Pd3Sb2S8 (P-3m1), on the lattice of Pd3V2S8 by HSE06+D3(BJ) -> calculated lowest direct bandgap 0.969 eV
manganese palladium phosphide (MnPdP) (Pmmn), +−+− spin arrangement by GGA-PBEsol -> net magnetization 0.00 μ_B/atom